Simulation summary

Within PET-OMAD, anharmonic (SCPH), on a structure that the potential relaxed and DFT didn't, Cd2SbAs2Cl (C2/c) (temperature: 300) is found to have a lowest static mode wavenumber in the superlattice at 300 K from SCPH using a machine-learned force field of 19 1/cm, a lowest cell-doubling ω_static (SCPH, 300 K, MLIP) of 19 1/cm, a degree of anharmonicity at 300 K with zero-point vibrations included (SCPH, ML potential) of 0.26, a SCPH phonon free energy at 300 K using a machine learning interatomic potential of -52.0 meV atom⁻¹, a dynamical stabilization temperature (SCPH, machine-learned potential) of 0.0 K and an anharmonicity measure σ^A at 300 K without zero-point motion (SCPH, machine-learned potential) of 0.26.
Within PET-OMAD, anharmonic (SCPH), on a structure that the potential relaxed and DFT didn't, monoclinic Ga2Al4O9 (C2/m) (temperature: 300) is found to have a lowest static mode wavenumber in the superlattice at 300 K from SCPH using a machine-learned force field of 86 1/cm, a lowest cell-doubling ω_static (SCPH, 300 K, MLIP) of 86 1/cm, a degree of anharmonicity at 300 K with zero-point vibrations included (SCPH, ML potential) of 0.20, a SCPH phonon free energy at 300 K using a machine learning interatomic potential of 66.2 meV atom⁻¹, a dynamical stabilization temperature (SCPH, machine-learned potential) of 0.0 K and an anharmonicity measure σ^A at 300 K without zero-point motion (SCPH, machine-learned potential) of 0.18.